We ran HSE06@PBE on a (11-20)-oriented surface of ZnSiN2 (P3m1, no. 156) (4.6 Å thick film) and found that its calculated smallest direct gap is 2.526 eV.

When a slab model of the (110) surface of InP (thickness of about 8 Å, with substitution of the outermost P by As) is calculated with PBE0@PBE, the calculated smallest direct gap is 2.438 eV.

We ran PBE+D3(BJ) on a (001)-oriented surface of KSbO2 (C2/c, no. 15) (4.6 Å thick film) and found that its calculated smallest direct gap is 2.264 eV.

When Cs3BrI2 (P4/mmm) is calculated with RPBE, the calculated smallest direct gap is 4.318 eV.

When a (11-20)-oriented surface of wurtzite SiGe (P63mc, no. 186) (H-capped slab of thickness 7.9 Å) is calculated with DFT (PBE), the calculated smallest direct gap is 2.042 eV.

We ran DFT (r2SCAN) on a (11-20)-oriented surface of Li2NbBiO6 (R-3, no. 148) (7.8 Å thick film) and found that its calculated smallest direct gap is 1.561 eV.

We ran LDA (VWN) on a sheet of CaCdCl4 (C2/m) (1 layer) and found that its calculated smallest direct gap is 3.913 eV.

When Rb2CaH4 (I4/mmm) is calculated with HSE06@PBE, the calculated smallest direct gap is 4.467 eV.